{"compound": "Ti2PdCu2Zn2", "space_group": "R-3m", "system": "neutral Pd-on-Zn antisite, 28-atom cell, from the pure elements", "method": "PET-OMat-S (machine-learned potential)", "ΔEf [eV]": -0.09}
{"compound": "Y8Si3Te4Se", "space_group": "R-3m, #166", "system": "neutral Y monovacancy (VY) (next to 3 Si and 3 Te), 32-atom cell, chemical potentials of the pure elements", "method": "r2SCAN", "ΔEf [eV]": 4.44}
{"compound": "alpha-PbCl2-type MnF2", "system": "neutral Li in an interstitial position (Li_{i}), 24-atom supercell, Mn-rich conditions", "method": "PBEsol", "remark": "not the ground state", "ΔEf [eV]": 0.72}
{"compound": "La8GeTe4S3", "space_group": "R-3m", "system": "neutral La vacancy (next to 3 S and 3 Te), 32-atom cell, from the pure elements", "method": "PET-OMat-S (machine-learned potential)", "ΔEf [eV]": 2.07}
{"compound": "Si6C5Ge", "space_group": "Pm, #6", "system": "neutral Si monovacancy (VSi) (site 1 of 6), 24-atom cell, chemical potentials of the pure elements", "method": "PBEsol", "ΔEf [eV]": 0.32}
{"compound": "ScNiSi3", "space_group": "Cmmm, #65", "system": "neutral native Sc interstitial (Sc_{i}), 50-atom cell, chemical potentials of the pure elements", "method": "GAM", "remark": "doubtful: it includes the strain energy of another functional's geometry", "ΔEf [eV]": -1.16}
{"compound": "Sr2Pt3AgAl4", "space_group": "P-4m2, #115", "system": "neutral Sr monovacancy (VSr), 30-atom cell, chemical potentials of the pure elements", "method": "rev-vdW-DF2", "remark": "doubtful: it includes the strain energy of another functional's geometry", "ΔEf [eV]": 3.10}
{"compound": "HfPt4Se10", "space_group": "P-3m1, #164", "system": "neutral native Se interstitial (Se_{i}), 45-atom cell, chemical potentials of the pure elements", "method": "rVV10", "ΔEf [eV]": 1.40}
{"compound": "In8PAs6Sb", "space_group": "Fmm2, #42", "system": "neutral Li in an interstitial position (Li_{i}), 32-atom cell, chemical potentials of the pure elements", "method": "PBEsol", "remark": "doubtful", "ΔEf [eV]": -0.44}
{"compound": "Ti3HfCN3", "space_group": "Pm-3m, #221", "system": "neutral native N interstitial (N_{i}), 32-atom cell, chemical potentials of the pure elements", "method": "BEEF-vdW", "remark": "doubtful: it includes the strain energy of another functional's geometry", "ΔEf [eV]": 3.22}
{"compound": "VPd3Au12", "space_group": "P4/mmm", "system": "neutral V interstitial, 32-atom cell, from the pure elements", "method": "PBEsol", "remark": "doubtful: the pseudopotential, basis or grid may have caused an error", "ΔEf [eV]": 2.72}
{"compound": "Nb3Mo3CN5", "space_group": "P3m1, #156", "system": "neutral Nb monovacancy (VNb) (site 3 of 3), 48-atom cell, chemical potentials of the pure elements", "method": "PBEsol", "ΔEf [eV]": 1.46}